r2SCAN+rVV10 run on antipolar orthorhombic (Pbca) HfO2 with Ba on 3.12% of the cation sites and compensating vacancies on 1.56% of the O sites, clamped to the polar phase's (001) plane at -3% biaxial strain, in its own lowest orientation, one quasi-random Hf31BaO63 cell finished: mean Ba charge state from Bader partitioning, positive for electron loss = 1.53 e, mean Hf charge state from Bader partitioning, positive for electron loss = 2.72 e, mean O charge state from Bader partitioning, positive for electron loss = -1.36 e
r2SCAN+rVV10 run on barium-doped ZrO2, antipolar orthorhombic phase (Pbca), 3.12% of cation sites doped, 1.56% of oxygen sites vacant as compensation, clamped to the polar phase's (001) plane at -3% biaxial strain, in its own lowest orientation, one quasi-random Zr31BaO63 cell finished: mean Ba charge state from Bader partitioning, positive for electron loss = 1.53 e, mean Zr charge state from Bader partitioning, positive for electron loss = 2.68 e, mean O charge state from Bader partitioning, positive for electron loss = -1.34 e
r2SCAN+rVV10 run on barium-doped HfO2, antipolar orthorhombic phase (Pbca), 6.25% of cation sites doped, 3.12% of oxygen sites vacant as compensation, stress-free, one quasi-random Hf30Ba2O62 cell finished: mean Ba charge state from Bader partitioning, positive for electron loss = 1.53 e, mean Hf charge state from Bader partitioning, positive for electron loss = 2.72 e, mean O charge state from Bader partitioning, positive for electron loss = -1.36 e
r2SCAN+rVV10 run on P42/nmc tetragonal HfO2, Ba on 9.38% of cation sites, compensating O vacancies on 4.69% of O sites, stress-free, one quasi-random Hf29Ba3O61 cell (remark: the tetragonal cell is distorted, and is tetragonal only on average) finished: mean Ba charge state from Bader partitioning, positive for electron loss = 1.54 e, mean Hf charge state from Bader partitioning, positive for electron loss = 2.72 e, mean O charge state from Bader partitioning, positive for electron loss = -1.37 e
r2SCAN+rVV10 run on P42/nmc tetragonal Hf0.5Zr0.5O2, Ba on 3.12% of cation sites, compensating O vacancies on 1.56% of O sites, clamped to the polar phase's (001) plane at -2% biaxial strain, in its own lowest orientation, one quasi-random Zr16Hf15BaO63 cell (remark: the tetragonal cell is distorted, and is tetragonal only on average) finished: mean Ba charge state from Bader partitioning, positive for electron loss = 1.54 e, mean Hf charge state from Bader partitioning, positive for electron loss = 2.72 e, mean Zr charge state from Bader partitioning, positive for electron loss = 2.69 e, mean O charge state from Bader partitioning, positive for electron loss = -1.36 e
r2SCAN+rVV10 run on P42/nmc tetragonal Hf0.25Zr0.75O2, Ba on 6.25% of cation sites, compensating O vacancies on 3.12% of O sites, stress-free, one quasi-random Zr23Hf7Ba2O62 cell (remark: the tetragonal cell is distorted, and is tetragonal only on average) finished: mean Ba charge state from Bader partitioning, positive for electron loss = 1.55 e, mean Zr charge state from Bader partitioning, positive for electron loss = 2.69 e, mean Hf charge state from Bader partitioning, positive for electron loss = 2.73 e, mean O charge state from Bader partitioning, positive for electron loss = -1.35 e
r2SCAN+rVV10 run on P21/c ZrO2 with 6.25% of the cations replaced by Ba, charge-balanced by O vacancies at 3.12% site concentration, stress-free, one quasi-random Zr30Ba2O62 cell finished: mean Ba charge state from Bader partitioning, positive for electron loss = 1.54 e, mean Zr charge state from Bader partitioning, positive for electron loss = 2.67 e, mean O charge state from Bader partitioning, positive for electron loss = -1.34 e
r2SCAN+rVV10 run on Ba/Mo co-doped tetragonal ZrO2 (P42/nmc) with 6.25% Ba and 6.25% Mo on the cation sites, stress-free, one quasi-random Zr28Ba2Mo2O64 cell (remark: the tetragonal cell is distorted, and is tetragonal only on average) finished: mean Ba charge state from Bader partitioning, positive for electron loss = 1.55 e, mean Zr charge state from Bader partitioning, positive for electron loss = 2.69 e, mean Mo charge state from Bader partitioning, positive for electron loss = 2.81 e, mean O charge state from Bader partitioning, positive for electron loss = -1.31 e